DFT results

- P4/nmm TmOI(001) on I-42m Cu2CdSnS4(001): r²SCAN+rVV10 work of separation 0.33 J/m², shortest distance across 3.30 Å, interface dipole -0.43 eV
- BaF<sub>2</sub>(111) [Fm-3m] on a ZrN(100) [Fm-3m] substrate: r²SCAN+rVV10 (remark: this method missed its lab check) electronic permittivity of the film along the normal 2.31
- YIr<sub>2</sub>(100) [Fd-3m] deposited on ZnAl<sub>2</sub>Se<sub>4</sub>(100) [I-4]: r²SCAN+rVV10 with HSE06 band edges (remark: this method failed a lab check: a barrier's change between two metals on one substrate) electron barrier 1.16 eV, hole barrier 2.07 eV
- HfNi2Ga on 6H-SiC(000-1): r2SCAN interface energy 1.41 J/m²
- monolayer arsenene on CoSi2(110): r²SCAN+rVV10 (remark: the sheet didn't stay whole) unrelaxed work of separation 1.584 J/m², spacing 2.309 Å, work function of the contact 5.074 eV, change of vacuum level on adding the sheet -0.770 eV
- ScNi on ZnO(000-1): r2SCAN interface energy -3.97 J/m²
- Rh(001) coating on La<sub>2</sub>SiO<sub>5</sub>(100) (X1 oxyorthosilicate type): r²SCAN+rVV10 with HSE06 band edges electron barrier 2.96 eV
- HfGe<sub>2</sub>(010) [Cmcm] on a TiAl<sub>3</sub>(001) [I4/mmm] substrate: r²SCAN+rVV10 work of separation 4.07 J/m², shortest distance across 2.74 Å, contact potential 0.83 eV
- TaS<sub>2</sub>(0001) [P6<sub>3</sub>/mmc] on a Bi<sub>2</sub>OS<sub>2</sub>(001) [P4/nmm] substrate: r²SCAN+rVV10 (remark: this method failed a lab check: work of separation) work of separation 0.39 J/m²
- Au(111) coating on SnO<sub>2</sub>(110) (rutile type): r²SCAN+rVV10 (remark: this method failed a lab check: a work of adhesion's change between two substrates) work of separation 1.07 J/m², work of adhesion (at most twice the metal's surface energy) 1.07 J/m², contact angle 97 degrees
- AlAs/In<sub>0.25</sub>Al<sub>0.75</sub>As<sub>0.4375</sub>P<sub>0.5625</sub> heterostructure on a (110) GaAs substrate: HSE06+SOC electron barrier from the first layer into the second -0.037 eV, hole barrier from the first layer into the second 0.086 eV, theoretical first layer's gap 1.969 eV, theoretical second layer's gap 2.018 eV
- BP(110) [F-43m] on a Cu<sub>3</sub>NbSe<sub>4</sub>(110) [P-43m] substrate: r²SCAN+rVV10 work of separation 0.93 J/m², shortest distance across 2.11 Å, interface dipole 1.04 eV